Simulation summary

Calculations on the lithium scandium titanium oxide LiScTiO$_4$ (space group Imma, orthorhombic) with r2SCAN yield a volume of 11.3 Å³/atom.